Simulation summary

- W3TeSe5 in Cmc21, no. 36: HSE06 hybrid DFT calculated least direct gap 1.69 eV